Computed values

Within r²SCAN on r²SCAN+rVV10 geometries, an unsupported 6-cation-layer (111) slab cleaved from ferroelectric o-Hf₀.₅Zr₀.₅O₂ (Pca21) (polar axis c, Hf and Zr in alternate planes, with 1 × (OH⁻ added on the positive face and H⁺ added on the negative face), doped with 2 N for O and 1 O vacancy per 45 Å² cell, dopants in the outermost cation layer at the polarization's negative face) (remark: not checked against measurements; includes a lasting rearrangement of the host; sensitive to the arrangement of H) is found to have a change in E_vac(positive polar face) − E_vac(negative polar face) due to doping of -0.30 eV.